Simulation summary

When (001)-oriented polar orthorhombic Hf$_{0.5}$Zr$_{0.5}$O$_2$ (space group Pca2_1) between short-circuited oxygen-terminated IrO$_2$(100) electrodes (8 cation planes thick, ordered alloy, rutile IrO2 strained to fit the film, abrupt single-domain model, polarization counted from cubic fluorite, with 1 O removed for each outermost cation at its top interface, polarized away from the top interface) is calculated with RPBE on r2SCAN+rVV10 geometries (remark: not checked against measurements; an electrode reconstructed; the reference film became distorted at an interface; includes any change in the interface's reconstruction), the uncorrected ΔE$_{red}$ (stoichiometric → reduced interface, vs. O$_2$ at 0 K) is 2.42 eV per O removed. We ran r2SCAN+rVV10 on the polar orthorhombic Pca21 phase of ZrO$_2$ codoped with nitrogen on 1.56% and hydrogen on 1.56% of the anion sites (homogeneous switching, Pca2_1 → Pbcm → Pca2_1 with O crossing the cation planes, stress-free Zr$_{32}$O$_{62}$NH cell) (remark: not checked against measurements) and found that its polarization reversal barrier is 128.3 meV per formula unit, its relative energy of the reversed state (initial state = 0, dopants not redistributed) is 4.5 meV per formula unit and its spontaneous polarisation along c, taken as half the switched charge is 66.2 μC/cm². We ran HSE06 ΔSCF on r2SCAN+rVV10 geometries on a surface O atom (bonded to H and Si, and to Fe of the adsorbate; level with the adsorbate-free surface's top heavy atom) beside the adsorbed product of the step O-Fe(C5H5)* + HCOOH → O-Fe(O2CH)* + CpH (earlier: FeCp2 binds at O-H and loses Cp as CpH) on α-cristobalite SiO2(101) with 4.9 single silanols per nm² (coverage 0.61 per nm²) (remark: its lab check passed, but had no case like this; the product may have lower forms; less sure, as electrons probably drifted into a level that the hole pulls down) and found that its O 1s binding energy (referenced to the vacuum level of the adsorbate-free surface, calibrated to one measured line) is 539.57 eV and its O 1s binding energy shift relative to the substrate peak is 1.62 eV. We ran optB88-vdW on rev-vdW-DF2 geometries on an ordered monolayer of the phosphonic acid C6H7O3P (R-PO(OH)2 → RPO3* + H2, R = phenyl) on clean tantalum (110) surface (remark: this kind of calculation missed its lab check) and found that its molecular areal density of lowest energy per molecule (candidates 3.72, 4.35 and 5.21) is 3.72 molecules/nm². We ran r2SCAN ΔSCF on an O atom (neighbours In at 2.14 Å (which has 5 O), In at 2.17 Å (6 O), In at 2.19 Å (5 O), In at 2.25 Å (5 O); 2.91 Å from the defect) at an O vacancy (charge +2; the missing O was bonded to 2 In and 2 Zn; nearest metals Zn at 2.0 Å, In at 2.2 Å, Zn at 2.3 Å, In at 2.4 Å and In at 3.6 Å) in amorphous In-Zn oxide (In:Zn = 2:1) (remark: not checked against measurements; a learned potential made the glass; includes a lasting rearrangement of the glass; without the cell's charged background, about 0.2 eV higher per unit of positive charge) and found that its O 1s binding energy relative to the average for oxygen in the defect-free film is 0.68 eV. When the etch step F(g) → F (on the site's own Ge), with none of the surface's bonds parted (the first reaction of F• near the Ge-Ge back bond of (*Ge)3GeCl) on (111)-oriented germanium in which every top surface atom carries one Cl atom (1.25 nm² surface cell) is calculated with r2SCAN+rVV10 (remark: a state is metallic, and so sensitive to the k-mesh), the r(Ge–F) (newly formed bond, product) is 1.82 angstrom. When HF-mediated Al–N bond scission in the AlN model cluster Al(OH)$_2$(H$_2$O)-NH$_2$ in water (3 extra explicit H2O, [etchant] = 1 M, incoming ligand coordinates to the metal first) is calculated with B3LYP-D4/C-PCM (remark: this method missed its lab check; the metal has fewer neighbors than in many solids, so may react far more easily than its film; the metal may hold too few waters; ωB97M-V's barriers on metals are below measured ones), the Gibbs free energy rise ΔG (25 °C, between the two barrier-defining points of ωB97M-V) is 30.6 kJ mol⁻¹. We ran r2SCAN+rVV10 on HCOOH adsorbed on bare Cu(100) (coverage 0.99 per nm², intact) and found that its shortest O(adsorbate)-Cu(surface) bond length is 2.08 angstrom, its largest C-O bond length change, adsorbed minus free molecule is -0.035 angstrom, its largest O-H bond length change, adsorbed minus free molecule is 0.026 angstrom and its largest C-H bond length change, adsorbed minus free molecule is -0.003 angstrom. When Th diffusion along the coincidence interface of Ir(111) with N-terminated wurtzite AlN(000-1) (4:3 heterointerface supercell, azimuthal angle 30°, misfit strain of 1% and 1% accommodated in AlN) is calculated with DFT-PBEsol (remark: the same calculation in r2SCAN missed its lab check; an idealized interface; may depend on the cell's width), the Th interstitial(cy) migration barrier along [$\bar{1}$01] is 2.04 eV and the Th interstitial(cy) migration barrier along [1$\bar{2}$1] is 2.04 eV. When the aqueous conversion of [Pd(C5H7O2)(OH)(H2O)] (square planar, singlet, ligand bound by 2 carbonyl O) to [Pd(C5H7O2)(OH)(H2O)2] (square planar, singlet, ligand bound by 1 C) (balanced by liquid water; ligand, in any protonation state: acetylacetonate) is calculated with r2SCAN-D4/SMD//B3LYP-D4 with no outer waters (remark: not checked against measurements), the standard-state Gibbs free energy change (25 °C) is 39.0 kJ mol⁻¹. When Rh$_{\mathrm{Zn}}$ in zinc blende ZnSe is calculated with DFT (r2SCAN), the shortest Rh–Se bond length, q = -1 is 2.48 angstrom and the Rh dopant offset from the lattice site at q = -1 is 0.28 angstrom. We ran HSE06 on r2SCAN geometries on an In atom (bonded to 6 O; 3.68 Å from the defect) at an O vacancy (charge +2; the missing O was bonded to 2 In and 1 Ga; nearest metals Ga at 2.1 Å, In at 2.2 Å, In at 2.3 Å, In at 3.2 Å and Zn at 3.3 Å) in amorphous In-Ga-Zn-O (In:Ga:Zn = 3:1:1) (remark: such values missed their lab check, which had only other elements; a learned potential made the glass; includes a lasting rearrangement of the glass) and found that its C_Q (e²qQ/h) of ¹¹⁵In is -276 MHz. We ran harmonic transition-state theory on RPBE//rev-vdW-DF2 on aluminum-assisted abstraction MoCl$_5$* + Al* → MoCl$_4$* + AlCl* on Mo(321) precovered with 5.4 Al per nm² (surface cell area 1.11 nm²) (remark: it may split as it lands; may be too fast, as any rise to the separated fragments isn't counted) and found that its 200 °C forward rate constant per site at unit coverages, log10(k/s⁻¹) is 13.0, its 300 °C forward rate constant per site at unit coverages, log10(k/s⁻¹) is 13.1 and its 400 °C forward rate constant per site at unit coverages, log10(k/s⁻¹) is 13.1. We ran HSE06 on r2SCAN geometries on an O atom (bonded to 2 In and 1 Ga; 2.85 Å from the defect) at an O vacancy holding one H (charge +1; as H on metal; the missing O was bonded to 3 In; nearest metals In at 2.1 Å, In at 2.2 Å, In at 2.9 Å, In at 3.7 Å and In at 3.7 Å) in amorphous In-Ga-Zn-O (In:Ga:Zn = 4:1:1) (remark: such values missed their lab check; a learned potential made the glass) and found that its ¹⁷O quadrupolar coupling constant C_Q is 5.75 MHz. We ran DFT (r2SCAN) on a Ga atom (bonded to 5 O; 3.44 Å from the defect) at an O vacancy holding one H (charge -1; as H on metal; the missing O was bonded to 3 In and 1 Ga; nearest metals Ga at 1.9 Å, In at 2.4 Å, In at 2.6 Å, In at 2.7 Å and In at 3.1 Å) in amorphous In-Ga oxide (In:Ga = 1:1) (remark: not checked against measurements; a learned potential made the glass; it may ionize in a larger cell; metals trap two of the electrons, and in HSE06 such forms are almost never as stable as charge +1; includes a lasting rearrangement of the glass; without the cell's charged background, about 0.2 eV higher per unit of positive charge; with the core hole its sign may differ) and found that its initial-state contribution to the Ga 1s binding energy shift from the average over Ga atoms in the defect-free film is 0.12 eV and its initial-state ΔBE(Ga 1s) vs. the same atom without the defect is 0.16 eV. We ran optB88-vdW//rev-vdW-DF2 on AlH$_3$ on Al-terminated NiAl(100) (remark: the same calculation in rev-vdW-DF2 missed its lab check on binding energies) and found that its adsorption Gibbs free energy ΔG$_{ads}$(T, p) at T = 200 °C and p = 10 Pa, harmonic approximation is -1.54 eV, its adsorption Gibbs free energy ΔG$_{ads}$(T, p) at T = 300 °C and p = 10 Pa, harmonic approximation is -1.28 eV and its adsorption Gibbs free energy ΔG$_{ads}$(T, p) at T = 400 °C and p = 10 Pa, harmonic approximation is -1.02 eV.